DFT results

r²SCAN+U predicts that Fe11O16 in Cc has a magnetization M of 0.00 μB per atom.